Al2 B2 Ga1 N2 P3 in Imm2, #44
functional: LDA
remark: doubtful: it includes the strain energy of another functional's geometry
ΔH_mix relative to GaAl2B2N5 (Imm2) and GaAl2B2P5 (Imm2): 406.3 meV/atom